triclinic Ag2PbP2O7 in P-1, No. 2; r²SCAN; occupation n_4d per Ag atom 9.9; centroid of the occupied Ag 4d PDOS (E_VBM = 0) -1.29 eV; occupation n_6s per Pb atom 1.9; centroid of the occupied Pb 6s PDOS (E_VBM = 0) -5.47 eV; occupation n_6p per Pb atom 0.9; centroid of the occupied Pb 6p PDOS (E_VBM = 0) -4.07 eV
orthorhombic CaAg4Zn in Pmma, No. 51; r²SCAN; occupation n_4d per Ag atom 9.9; band center ε_4d − EF of occupied Ag states -5.00 eV; occupation n_3d per Zn atom 10; band center ε_3d − EF of occupied Zn states -7.89 eV
monoclinic ScHf2As3 in C2/m, No. 12; r²SCAN; occupation n_3d per Sc atom 1.8; band center ε_3d − EF of occupied Sc states -2.84 eV; occupation n_5d per Hf atom 3.0; occupation n_4s per As atom 1.5; band center ε_4s − EF of occupied As states -11.62 eV; occupation n_4p per As atom 3.9
monoclinic Ca2RhSnGe in C2/m, No. 12; r²SCAN; occupation n_4s per Ge atom 1.6; band center ε_4s − EF of occupied Ge states -8.74 eV; occupation n_4p per Ge atom 3.1; band center ε_4p − EF of occupied Ge states -2.92 eV
Rh4Ge3As in Pm; r²SCAN; occupation n_4s per As atom 1.6; band center ε_4s − EF of occupied As states -11.96 eV; occupation n_4p per As atom 3.3; band center ε_4p − EF of occupied As states -4.50 eV
cubic Sc2PtAu in Fm-3m, No. 225; r²SCAN; occupation n_3d per Sc atom 1.8; band center ε_3d − EF of occupied Sc states -2.75 eV; occupation n_5d per Pt atom 9.0; band center ε_5d − EF of occupied Pt states -3.61 eV; occupation n_5d per Au atom 9.6; band center ε_5d − EF of occupied Au states -5.41 eV
monoclinic Sr8Ni3N8 in C2/m, No. 12; r²SCAN; occupation n_3d per Ni atom 8.3; centroid of the occupied Ni 3d PDOS (E_VBM = 0) -3.20 eV; occupation n_2p per N atom 4.6; centroid of the occupied N 2p PDOS (E_VBM = 0) -2.41 eV
orthorhombic TaNb2O7F in Cmmm, No. 65; r²SCAN; occupation n_5d per Ta atom 2.2; centroid of the occupied Ta 5d PDOS (E_VBM = 0) -4.05 eV; occupation n_4d per Nb atom 2.4; centroid of the occupied Nb 4d PDOS (E_VBM = 0) -4.14 eV; occupation n_2p per O atom 4.8; centroid of the occupied O 2p PDOS (E_VBM = 0) -2.67 eV